{"formula": "SnTi3O8", "sg": "P2, monoclinic", "xc": "HSE06", "HSE06 lattice thermal conductivity in the a direction at room temperature from the phonon BTE [W/m·K]": 7.88, "κ_L along b at room temperature (BTE, HSE06) [W/m·K]": 5.37, "HSE06 lattice thermal conductivity κ_lat in the c direction at room temperature from the phonon Boltzmann equation [W/m·K]": 9.05, "HSE06 BTE mean free path Λ_50 at 50% thermal conductivity accumulation at room temperature [nm]": 38.2, "isotopically pure mean κ_L at room temperature (HSE06, BTE) [W/m·K]": 7.48, "Γ_4ph/Γ_total of heat-carrying modes (300 K, BTE, HSE06) [%]": 5.0}